Computed values

Formula	Symmetry	Method	Remark	Effective mass of electrons [m_e]
rhombohedral NiPtBr6	R-3	HSE	not the ground state	1.27
orthorhombic LuGaTe3	Cmc2_1	BEEF-vdW	-	0.30
InBN2	P-4m2	WC	-	0.15
Ba2LuAsO6	Fm-3m	GGA-PBEsol	-	0.37
hexagonal K2Be2PAs	P-6m2	rSCAN	-	0.45
orthorhombic Ba4Li3AgP4	Imm2	GGA-PBEsol	doubtful	0.39
Pb6S5Te	C2/m	GGA-PBEsol	doubtful: the gap is so narrow that the bands may be inverted	0.12
monoclinic MgCdHgSe3	Cm	r²SCAN	-	0.11